First-principles data

Within HSE06@PBE, Li8SnO6 [R-3] is found to have a calculated smallest direct gap of 5.822 eV.